DFT results

When CsKTe (space group P4/nmm) is calculated with GGA-PBEsol, the volume is 45.4 Å³/atom.

When LaAu4 (space group I4/mmm) is calculated with GGA-PBEsol, the volume is 20.9 Å³/atom.

When ScZr2Au6 (space group C2/m) is calculated with GGA-PBEsol, the volume is 18.3 Å³/atom.

We ran Stillinger-Weber (force field) on ZnHg4S2Se3 (space group F222) and found that its volume is 25.6 Å³/atom.